{"formula": "Hg2SeTe", "sg": "P-4m2", "case": "-1.5% uniaxial deformation along [001]", "xc": "DFT (LDA)", "remark": "without LO-TO splitting", "maximum zone-center phonon frequency (no LO-TO splitting) [cm^-1]": 160}
{"formula": "HfFe2", "sg": "Fd-3m", "xc": "DFT (r2SCAN)", "remark": "doubtful: it includes the strain energy of another functional's geometry", "formation energy [eV/atom]": -0.24}